First-principles data

* reaction Ru(dmbd)* → Ru(CH3C(CH)C(CH2)CH3)* + H* on Al/Ru-terminated RuAl(110), dmbd: 2,3-dimethylbutadiene: harmonic transition-state theory on r2SCAN+rVV10//rev-vdW-DF2 (remark: the same calculation in rev-vdW-DF2 missed its lab check on barriers; the barrier may be too low, as DFT didn't follow the whole path; the slab's lower magnetic state isn't used) log10 of the forward rate coefficient in s⁻¹ at 200 °C 6.8, log10 of the forward rate coefficient in s⁻¹ at 300 °C 7.8, log10 of the forward rate coefficient in s⁻¹ at 400 °C 8.5, 300 °C reverse rate constant per site at unit coverages, log10(k/s⁻¹) 5.1
* reaction Zr(CH3C(CH2)CH3)Cp2Cl* → ZrCp2Cl* + CH3C(CH2)CH3* on Al-terminated D023-ZrAl3(110): harmonic transition-state theory on rev-vdW-DF2 (remark: this method missed its lab check on barriers; no saddle was found on the path) log10 of the forward rate coefficient in s⁻¹ at 200 °C 12.0, log10 of the forward rate coefficient in s⁻¹ at 300 °C 12.4, log10 of the forward rate coefficient in s⁻¹ at 400 °C 12.7, 300 °C reverse rate constant per site at unit coverages, log10(k/s⁻¹) 5.0
* reaction AlH2(Cp)* → AlH2* + (Cp)* on Al/Cu-terminated θ-CuAl2(101): harmonic transition-state theory on RPBE//rev-vdW-DF2 (remark: no saddle was found on the path) log10 of the forward rate coefficient in s⁻¹ at 200 °C 7.3, log10 of the forward rate coefficient in s⁻¹ at 300 °C 8.4, log10 of the forward rate coefficient in s⁻¹ at 400 °C 9.2, 300 °C reverse rate constant per site at unit coverages, log10(k/s⁻¹) 9.2, log10 of the reactive uptake coefficient per gas-surface collision at T = 300 °C -4.6
* surface decomposition of CCHCHCHC* to CCHCHCC* + H* on the Si termination of Mo5Si3(110): harmonic transition-state theory on rev-vdW-DF2 (remark: this method missed its lab check on barriers; the barrier may be too low, as DFT didn't follow the whole path; a much lower path may exist) log10 of the forward rate coefficient in s⁻¹ at 200 °C -0.5, log10 of the forward rate coefficient in s⁻¹ at 300 °C 2.1, log10 of the forward rate coefficient in s⁻¹ at 400 °C 3.9, 300 °C reverse rate constant per site at unit coverages, log10(k/s⁻¹) 4.4
* the reaction Al(acac)(CH3)2* → Al(acac)(CH3)* + CH3* on Mo(321), acac: acetylacetonate: harmonic transition-state theory on RPBE//rev-vdW-DF2 log10 of the forward rate coefficient in s⁻¹ at 200 °C 12.9, log10 of the forward rate coefficient in s⁻¹ at 300 °C 13.1, log10 of the forward rate coefficient in s⁻¹ at 400 °C 13.1, 300 °C reverse rate constant per site at unit coverages, log10(k/s⁻¹) 8.7, log10 of the reactive uptake coefficient per gas-surface collision at T = 300 °C 0.0
* reaction Ir(Me-amd)(CO)2* → Ir(CH3NC(CH3)NCH2)(CO)2* + H* on Ir(111) precovered with 6.2 CH3 per nm², 1.61 nm² cell, Me-amd: N,N'-dimethylacetamidinate: harmonic transition-state theory on rev-vdW-DF2 (remark: this method missed its lab check on clean surfaces' barriers; may be too fast, as any rise to the separated fragments isn't counted) log10 of the forward rate coefficient in s⁻¹ at 200 °C 5.5, log10 of the forward rate coefficient in s⁻¹ at 300 °C 6.8, log10 of the forward rate coefficient in s⁻¹ at 400 °C 7.7, log10 of the probability of reaction per impinging gas molecule at 300 °C, provided the layer does not block it -0.1
* reaction (Cp)* → cyclo[CCHCHCHCH]* + H* on Co/Si-terminated CoSi(100) precovered with 15.4 Si per nm², 1.17 nm² cell: harmonic transition-state theory on rev-vdW-DF2 (remark: this method missed its lab check on clean surfaces' barriers; the surface itself rearranges; the layer rearranges into a higher form than its reference, and a lower one may exist) log10 of the forward rate coefficient in s⁻¹ at 200 °C -2.8, log10 of the forward rate coefficient in s⁻¹ at 300 °C 0.1, log10 of the forward rate coefficient in s⁻¹ at 400 °C 2.2, 300 °C reverse rate constant per site at unit coverages, log10(k/s⁻¹) 0.7
* Ni(CO)4_ad → Ni(CO)3_ad + CO_ad on Ni-precovered NiSi2(111) (Si-term., 15.6 Ni_ad/nm²), 1.15 nm² cell: harmonic transition-state theory on optB88-vdW//rev-vdW-DF2 (remark: the same calculation in rev-vdW-DF2 missed its lab check on clean surfaces' barriers; an adsorbed state may be short-lived; it may split as it lands; the saddle is mainly another motion than the bond's breaking) log10 of the forward rate coefficient in s⁻¹ at 200 °C 11.4, log10 of the forward rate coefficient in s⁻¹ at 300 °C 11.6, log10 of the forward rate coefficient in s⁻¹ at 400 °C 11.7